DFT-r2SCAN run on Ca4Ga5As in P-3m1 finished: volume = 23.3 Å^3/atom
r²SCAN+rVV10 run on PbYAuO5 in P2_12_12_1, non-spin-polarized finished: formation enthalpy = -1.66 eV atom⁻¹
r²SCAN+U run on TiVO3 in R3c finished: total magnetic moment per atom = 0.00 Bohr magnetons per atom
DFT-r2SCAN run on La2Ge2VN5 in P2_12_12_1 finished: formation enthalpy = -1.04 eV atom⁻¹
DFT-r2SCAN run on CdZnGeO3 in P2_1/c finished: ρ = 5.59 g/cc, cohesive energy per atom = 3.84 eV atom⁻¹
DFT-r2SCAN run on CaBi2SiO6 in C2/c finished: ρ = 6.43 g/cc, formation energy with respect to competing phases = 34 meV/atom, cohesive energy per atom = 5.09 eV atom⁻¹
DFT-r2SCAN run on Ba8Mo8O23 in I4/mmm finished: ρ = 6.97 g/cc, formation energy with respect to competing phases = 51 meV/atom, cohesive energy per atom = 5.81 eV atom⁻¹, electronic DOS g(EF) = 0.24 per eV per atom
DFT-r2SCAN run on Mn3Pd in P6_3/mmc finished: largest local moment = 4.08 μ_B, magnetization = 0.69 T, absolute value of the spin polarization at EF = 32 %, lowest energy among non-FM spin configurations, referenced to FM = -184 meV per magnetic atom
DFT-r2SCAN run on Al2SiO5 in C2/c finished: formation enthalpy = -3.17 eV atom⁻¹ [measured: Al2SiO5 (sillimanite, Pnma): formation enthalpy -619.8 kcal/mol (298 K)]
DFT-r2SCAN run on Rb3K(BF4)4 in P2_1/m finished: G = 7 GPa, elastic modulus (E) = 18 GPa
DFT-r2SCAN run on Lu2HSe in P4/nmm finished: G = 39 GPa, elastic modulus (E) = 100 GPa
r²SCAN+U run on Cs12Ba6MnMo11O48 in P1 finished: formation enthalpy = -2.37 eV atom⁻¹